Calculated properties

compound; case; functional; remark; result
N3≡Ga• dangling bond near the SiO2/Al0.25Ga0.75N polar-face interfaces; 0.6 Å into the Al0.25Ga0.75N from interface 1, the metal face, (0001), of Al0.25Ga0.75N against SiO2, total charge 0, reaction: among the atoms of Ga• + HCl, a step that breaks Ga-Cl, Ga-H, Ga-O and Cl-H and forms Al-Cl and O-H; LC-ωPBE; "one path at one site in one model; a more direct path may be much lower; not checked against measurements"; "energy barrier from the initial state to the transition state 0.07 eV; ETS − EFS 0.96 eV"
Si DB (SiO2≡Si•) near the SiO2/strained Si0.75Ge0.25(110) interface (Si0.75Ge0.25 lattice-matched to Si); 1.4 Å into the amorphous SiO2 from interface 1, total charge 0, reaction: Si-Cl + H2O → Si-OH + HCl; HISS; "one path at one site in one model; a higher saddle may be missing; not checked against measurements"; "energy barrier from the initial state to the transition state 1.15 eV; ETS − EFS 1.16 eV"
Al2SiO5/GaN(0001) interface with a nearby nitrogen vacancy; 6.2 Å into the GaN from interface 2, the N face, (000-1), of GaN against Al2SiO5, total charge +1, reaction: the N vacancy + H2 → 2 H on its cations; HISS; "one path at one site in one model; the H2 is bound to the site; the start is hardly a minimum; not checked against measurements"; "energy barrier from the initial state to the transition state 0.01 eV; total-energy change from initial to final state -2.10 eV"
intact Si–Si bond near the interface between SiO2 and relaxed Si0.5Ge0.5(001); 0.7 Å into the Si0.5Ge0.5 from interface 2, total charge 0, reaction: Si-Si + H2 → Si-H + H-Si; r²SCAN; "one path at one site in one model; not checked against measurements"; "energy barrier from the initial state to the transition state 1.99 eV; ETS − EFS 1.09 eV; total-energy change from initial to final state 0.90 eV"
an O vacancy near the interface of amorphous SiO2 on amorphous InGaZnO4; 0.8 Å into the amorphous InGaZnO4 from interface 1, total charge +2, reaction: among the atoms of H in the O vacancy + H on a nearby anion, a step that breaks Zn-O, Zn-O, O-H and Si-H and forms Ga-O, Zn-O, Zn-O, O-H and Si-H; HSE06; "one path at one site in one model; a more direct path may be much lower; may include a change elsewhere in the stack; only one step of a longer route, starting from an intermediate; the reactants have a lower arrangement; not checked against measurements"; energy barrier from the initial state to the transition state 1.06 eV
Si_3≡C• defect near the interface of SiO2 on the polar faces of 4H-SiC; 0.8 Å into the 4H-SiC from interface 2, the C face, (000-1), of 4H-SiC against SiO2, total charge 0, reaction: C-H → bare C + H in a nearby bond; RPBE; "one path at one site in one model; the same calculation in HSE06 missed its lab check"; "energy barrier from the initial state to the transition state 3.53 eV; ETS − EFS 0.11 eV; total-energy change from initial to final state 3.42 eV"
an O vacancy near the interface of HfO2/SiO2 on Si(001) (model 2); 0.5 Å into the Si from interface 1, the upper (001) face of Si against SiO2, total charge 0, reaction: Si-Si + H2O → Si-OH + H-Si; HSE06; "one path at one site in one model; not checked against measurements"; "energy barrier from the initial state to the transition state 1.45 eV; ETS − EFS 1.63 eV; total-energy change from initial to final state -0.18 eV"
an O vacancy near the interface of SiO2 on Si(001) (model 2); 1.4 Å into the Si from interface 1, total charge 0, reaction: Si-Si + HCl → Si-Cl + H-Si; HSE06; "one path at one site in one model; may include a change elsewhere in the stack; not checked against measurements"; "energy barrier from the initial state to the transition state 1.54 eV; ETS − EFS 1.46 eV; total-energy change from initial to final state 0.08 eV"
a Si dangling bond (backed by three N) near the interface of SiO2 on Si3N4; 6.8 Å into the amorphous Si3N4 from interface 1, total charge 0, reaction: Si-H → bare Si + H on a nearby anion; HSE06; "one path at one site in one model; not checked against measurements"; "energy barrier from the initial state to the transition state 2.58 eV; ETS − EFS 0.68 eV; total-energy change from initial to final state 1.90 eV"
Si-centred dangling bond with mixed Si₂Ge back-bonding in HfO2/SiO2/Si0.5Ge0.5(001) strained to Si; 0.5 Å into the Si0.5Ge0.5 from interface 1, the upper (001) face of Si0.5Ge0.5 against SiO2, total charge +1, reaction: Si-H → bare Si + H in a nearby bond; r²SCAN; "one path at one site in one model; a carrier stays in the bands, so the reacting atoms have another charge; the same calculation in HSE06 missed its lab check"; energy barrier from the initial state to the transition state 2.45 eV
N3≡Ga• dangling bond near the SiO2/GaN polar-face interfaces; 0.7 Å into the GaN from interface 1, the Ga face, (0001), of GaN against SiO2, total charge 0, reaction: Ga-H → bare Ga + H on a nearby anion; RPBE; "one path at one site in one model; more than one step, with one saddle converged; not checked against measurements"; "energy barrier from the initial state to the transition state 2.29 eV; ETS − EFS 0.54 eV"
near-interfacial O vacancy in the am-Al2O3/SnO(001) heterostructure; 2.7 Å into the amorphous Al2O3 from interface 1, total charge 0, reaction: the O vacancy + H2 → 2 H on its cations; HISS; "one path at one site in one model; not checked against measurements"; energy barrier from the initial state to the transition state 0.50 eV
an N dangling bond (backed by two Si) near the interface of Si3N4 on the polar faces of GaN; 2.7 Å into the amorphous Si3N4 from interface 1, the Ga face, (0001), of GaN against Si3N4, total charge 0, reaction: N-H + H′2 → N-H′ + HH′; HSE06; "one path at one site in one model; more than one step, with one saddle converged; only one step of a longer route, starting from an intermediate; not checked against measurements"; energy barrier from the initial state to the transition state 1.30 eV
O vacancy near the interface of amorphous SiO2 on single-layer MoS2; 2.5 Å into the amorphous SiO2 from interface 1, total charge 0, reaction: Si-Si + NH3 → Si-NH2 + H-Si; r2SCAN+rVV10; "one path at one site in one model; not checked against measurements"; "energy barrier from the initial state to the transition state 1.34 eV; ETS − EFS 2.73 eV; total-energy change from initial to final state -1.39 eV"
ordinary near-interface As–As bond in Al2O3/GaAs(001) (As-terminated substrate); 1.0 Å into the GaAs from interface 1, the upper As-terminated (001) face of GaAs against Al2O3, total charge 0, reaction: among the atoms of As-As + HF, a step that breaks As-H and forms As-H; r²SCAN; "one path at one site in one model; a more direct path may be much lower; not checked against measurements"; "energy barrier from the initial state to the transition state 1.68 eV; ETS − EFS 1.09 eV"
Ge dangling bond back-bonded to three Ge atoms near the GeO2/Ge(001) interface; 0.9 Å into the Ge from interface 1, total charge 0, reaction: among the atoms of Ge• + NH3, a step that breaks Ge-Ge and N-H and forms Ge-H and Ge-N; r2SCAN+rVV10; "one path at one site in one model; a more direct path may be much lower; may include a change elsewhere in the stack; more than one step, with one saddle converged; not checked against measurements"; energy barrier from the initial state to the transition state 2.35 eV